According to DFT (r2SCAN), Ni2GaS3 (space group Cc, monoclinic) has a bulk modulus B of 76 GPa.
According to r²SCAN+U, strontium copper tellurate (Sr2CuTeO6) (space group I4/m, tetragonal) has a bulk modulus B of 134 GPa.
At the r²SCAN+U level, beta-VTeO4 (space group P21/c, monoclinic) shows a bulk modulus B of 37 GPa.
At the DFT (r2SCAN) level, SrSmAlO4 (space group I4mm, tetragonal) shows a bulk modulus B of 169 GPa.
At the DFT (r2SCAN) level, CaIn2 (space group P63/mmc, hexagonal) shows a bulk modulus B of 45 GPa.
According to DFT (r2SCAN), SrLaCu4 (space group Pmmm, orthorhombic) has a bulk modulus B of 61 GPa.
At the DFT (r2SCAN) level, Ta5W5Mo2 (space group C2/m, monoclinic) shows a bulk modulus B of 260 GPa.
At the DFT (r2SCAN) level, HfTi2N2 (space group C2/m, monoclinic) shows a bulk modulus B of 222 GPa.
At the DFT (r2SCAN) level, SrRh6Sb4 (space group P-6m2, hexagonal) shows a bulk modulus B of 154 GPa.
According to r²SCAN+rVV10, Sb3AsTe6 (space group R3m, rhombohedral) has a bulk modulus B of 32 GPa.
According to DFT (PBEsol), ordered Hf0.2Zr0.8N (space group R-3m, rhombohedral) has a bulk modulus B of 269 GPa.
According to DFT (r2SCAN), Mo7Cr (space group R-3m, rhombohedral) has a bulk modulus B of 241 GPa.